DFT results

Task: estimate the LAK on r²SCAN geometries result for a Ga atom (bonded to 4 O; 3.31 Å from the defect) at an O vacancy holding one H (charge +1; as H on metal; the missing O was bonded to 2 Ga and 1 Zn; nearest metals Ga at 1.8 Å, Ga at 1.9 Å, Zn at 2.6 Å, Zn at 3.0 Å and Zn at 3.2 Å) in amorphous InGaZnO4 with a low mass density of 5.24 g cm⁻³ (remark: such values missed their lab check; a learned potential made the glass).
Answer: gallium-71 quadrupolar coupling C_Q -5.8 MHz